First-principles data

| formula | space group | theory | remark | mixing energy relative to InGaN2 and InAlN2 in the Cm structure [meV/atom] |
|---|---|---|---|---|
| indium aluminum gallium nitride (In3Al2GaN6) | Cm | r2SCAN | doubtful: it includes the strain energy of another functional's geometry | -2.425 |